Simulation summary

Within r2SCAN, Au4Hf [#62] is found to have a density of states at the Fermi energy including spin-orbit interaction of 0.29 per eV per atom.